| crystal | space group | system | functional | remark | result |
|---|---|---|---|---|---|
| tetragonal Ga2In2P3As | P-4m2 | - | HSE12s | - | calculated min. direct gap 1.542 eV |
| orthorhombic In2S | Cmcm | -1.5% biaxial strain in the (001) plane | HSE | - | calculated electronic band gap 0.00 eV |
| orthorhombic VGaO4 | Cmcm | - | r²SCAN | - | κl,avg (300 K) 13.31 W/mK; isotropic average of the lattice thermal conductivity tensor at 300 K in the absence of isotopic disorder 13.39 W/mK |
| triclinic ReCaBr5Cl | P1 | - | DFT-LDA | not the ground state | maximum site-projected spin moment 2.230 μB |
| trigonal BaCa2Te3 | P-3m1 | - | r²SCAN | - | calculated electronic band gap 1.82 eV |
| tetragonal ZnNiLaGe2 | I-4m2 | - | GGA-PBEsol | - | calculated electronic band gap 0.00 eV |
| monoclinic Cd3ZnSr2Ge2Si2 | C2 | - | SOGGA | - | V/N 21.4 Å3/atom |
| tetragonal Al4Ba2Si3Ge | P-4m2 | - | SG4 | - | formation enthalpy -0.32 eV atom⁻¹ |